DFT results

## GeSiO4 (space group P63), +1.5% uniaxial strain along [0001]
DFT (PBEsol) results
electron effective mass: 0.54 m_e

## Ga2SSe, atomically thin sheet
r2SCAN meta-GGA results
remark: doubtful
electron effective mass: 0.45 m_e